Ga8Ti8O27S in P1
functional: HSE06
volume: 13.1 Å^3/atom